{"formula": "Cu diffusion along the (11-24)[1-100] symmetric tilt grain boundary in hcp Ru", "xc": "RPBE", "remark": "the same calculation in r2SCAN missed its lab check", "migration energy of the Cu–vacancy pair on Ru sites along [1-100] [eV]": 1.54, "migration energy of the Cu–vacancy pair on Ru sites along [22-4-3] [eV]": 1.57, "Cu interstitial(cy) migration barrier along [1-100] [eV]": 1.98, "Cu interstitial(cy) migration barrier along [22-4-3] [eV]": 1.71}